Formula	Space group	System	Theory	Remark	E$_{surf}$ [J m-2]
hafnium(III) nitride	R$\bar{3}$m, rhombohedral	(01$\bar{1}$2) facet	r²SCAN	-	2.05
InSn$_3$Sb	Imma, orthorhombic	(103) facet	r2SCAN+rVV10	-	0.61
lanthanum(II) fluoride	I4/mmm, tetragonal	(102) facet	r²SCAN	perhaps lowered by a distortion	0.27
Y$_2$BeAl$_2$O$_7$	P$\bar{4}$2$_1$m, tetragonal	(100) facet	r²SCAN	-	1.45
WMnB	Fmmm	(103) surface	r²SCAN	-	2.75
CrBe4H4	I4/mmm	(100) surface, no spin	PBEsol	-	0.38
tetragonal pentavanadium trisilicide	-	(411) facet	r²SCAN	-	2.63
Ba$_2$(SO$_5$)(SO$_3$)	Pm, monoclinic	(110) facet	r²SCAN	-	0.26